Calculated properties

Within DFT-PBEsol, the AsBiS$_3$ (010) surface (Pnma) (thickness t = 7.5 Å) is found to have a ⟨d$_{NN}$⟩ of 2.351 Å, a film thickness t from the outermost nuclear positions of 5.908 Å and a minimum nearest-neighbour distance of 2.213 Å. Within PBEsol+DMFT, a neutral Co vacancy defect in CoPSc (Pnma) (simulation box of 24 atoms) is found to have a largest lasting magnetic moment of any d shell in the paramagnetic regime of 0.300 μ_B and a maximum instantaneous local moment of a d shell of 1.401 μ_B. Within PET-OMat-S (machine-learned potential), a neutral Al vacancy defect (site 4 of 5) in Al$_7$SiSr$_2$ (P-4m2) (40-atom simulation cell, with respect to the elemental phases) is found to have a defect formation enthalpy ΔH$_f$ of 0.5 eV. Within DFT-PBEsol, H$_8$Mg$_4$PdPt (Cmmm) (remark: doubtful: it relaxed to a cell whose proportions differ from the given one's by over 8%) is found to have a D(E) averaged from about 0.4 eV below to about 0.4 eV above E$_F$ of 0.103 states/eV per atom and an alloy formation enthalpy from the I4/mmm parent compounds Mg$_2$PdH$_4$ and Mg$_2$PtH$_4$ of -1.056 meV/atom. Ti-site La in MoSi2-type PdTi$_2$ (I4/mmm) (sublattice concentration 1/18) was studied in DFT-PBEsol, where its D(E) averaged from about 0.4 eV below to about 0.4 eV above E$_F$ equals 0.847 states/eV per atom. the ordered Hf$_{0.6}$Ti$_{0.4}$N (110) surface (I4/mmm) (thickness t = 8.8 Å) was studied in r2SCAN+SOC, where its surface energy equals 1.6 J/m2. K-site Rb in Cl$_6$FeK$_3$Na (R-3c) (sublattice concentration 1/12) was studied in DFT-PBEsol, where its total spin moment per cell equals 16 μ_B and its highest spin moment of any atom equals 3.495 μ_B. the Rh$_2$Y$_2$Zn (100) surface (C2/c) (thickness t = 14.3 Å) was studied in DFT-HSE06, where its vacuum work function equals 3.3 eV.